Q: What does HSE06 give for a (010)-oriented surface of monoclinic Pd2NiTe4 (space group C2/m, monoclinic) (10.2 Å film)?
A: The electron work function is 4.8 eV.

Q: What does HSE03 give for a (11-20) film of Ta4SnC2P (about 8 Å thick (on the ordered crystal's own axes), with Ge for the outermost Sn)?
A: The electron work function is 4.2 eV.

Q: What does BLYP give for a (001)-oriented surface of orthorhombic CoPd2 (space group Immm, orthorhombic) (4.0 Å film)?
A: The electron work function is 4.2 eV.

Task: estimate the WC result for a (001)-oriented surface of cubic K3WS4 (space group I-43m, cubic) (7.6 Å film).
Answer: electron work function 3.0 eV

Task: estimate the PBEsol result for a (010) film of Pd3Te2 (about 11 Å thick).
Answer: electron work function 4.6 eV

Q: What does PBEsol give for a (111)-oriented surface of cubic CoCu2 (space group Fm-3m, cubic) (9.4 Å film)?
A: The electron work function is 5.0 eV.

Q: What does PBEsol give for a (100) film of CeCu2Si2 (about 8 Å thick, with Y for the outermost Ce)?
A: The electron work function is 4.3 eV.

Task: estimate the HSE06 result for a (010) film of Ba3Au4 (about 12 Å thick, with Cu for the outermost Au).
Answer: electron work function 2.4 eV

Q: What does LDA give for a (100)-oriented surface of monoclinic CaAuInGa (space group C2/m, monoclinic) (10.4 Å film)?
A: The electron work function is 3.4 eV.

Task: estimate the r2SCAN result for a (101) film of NiCuIn4 (about 7 Å thick ({111} on the underlying cubic axes), with Al for the outermost In).
Answer: electron work function 4.0 eV

Task: estimate the HSE06 result for a (11-20)-oriented surface of hexagonal ZrPdAg (space group P63/mmc, hexagonal) (4.7 Å film) (remark: doubtful).
Answer: electron work function 4.2 eV

Q: What does PBEsol give for a substitutional sulfur impurity at the selenium site (S_Se) in a sheet of Sn2Te2Se (1 in 7)?
A: The electron work function is 4.8 eV.

Task: estimate the optB88-vdW result for a (110)-oriented surface of tetragonal Pt2Au (space group I4/mmm, tetragonal) (5.9 Å film).
Answer: electron work function 5.9 eV

Task: estimate the PBEsol result for a (010)-oriented surface of orthorhombic LaNi2Zn5 (space group Immm, orthorhombic) (3.6 Å film).
Answer: electron work function 3.6 eV

Task: estimate the rMS-RPBEl result for the (010) surface of Ti2GaSi3 (space group Amm2) (3.6 Å film).
Answer: electron work function 4.5 eV

Task: estimate the r2SCAN+D3(BJ) result for a (100)-oriented surface of tetragonal Y2ScIn2 (space group P4/mbm, tetragonal) (3.9 Å film).
Answer: electron work function 3.3 eV